We ran r2SCAN meta-GGA on Ti substituting for Co at the Σ5 (310)[001] symmetric tilt grain boundary in fluorite CoSi2 (Co substitutional site, 0.2 Å off the boundary plane, 1 solute/0.89 nm²) (remark: not checked against measurements; a lower, rearranged form isn't counted) and found that its segregation energy from its most stable form, off the lattice sites beside an empty Co site, in bulk CoSi2 (negative if bound) is -1.56 eV.